First-principles data

crystal & symmetry & system & method & remark & result \\
\hline
Pt3In7 & Im-3m & Mn substituting for Pt, 1 in 12 & DFT-PBEsol & - & substitutional energy 2.33 eV \\
MnFe2PdNi2 & P4mm & (110) surface, 7.4 Å film & hybrid DFT (HSE06) & - & electronic DOS in a window of about ±0.2 eV centered on the Fermi energy 0.256 states/eV per atom; spin polarisation near the Fermi level -14.32 %; max. atomic spin moment ms 4.372 μB \\
CoRuSc2 & Fm-3m, #225 & (110) facet, film 6.6 angstroms in thickness & DFT (r2SCAN) & - & surface energy per unit area 2.17 J/m^2 \\
Ge5SSe3Te & R3m, #160 & - & HISS & - & theoretical direct gap Eg,dir 1.030 eV \\
IrMgRuTa & F-43m, #216 & (110) facet, film 19.8 angstroms in thickness & DFT (LDA) & - & theoretical Eg 0.00 eV \\
Mo2S2SeTe & C2/m, #12 & 2D sheet, thickness 1 layer & r2SCAN+rVV10 & - & enthalpy of formation -0.72 eV per atom \\
Mg2Pd3Sc & P4/mmm, #123 & neutral palladium-on-magnesium antisite (Pd_Mg), 24-site supercell, all Δμ = 0 relative to the elemental phases & PET-OMat-S (machine-learned potential) & - & defect formation energy 0.51 eV \\
I2La2Sn & R-3m, #166 & substitutional strontium on the lanthanum site (Sr_La), sublattice concentration 1/14 & vdW-DF-cx & doubtful: it includes the strain energy of another functional's geometry & substitutional energy 0.16 eV \\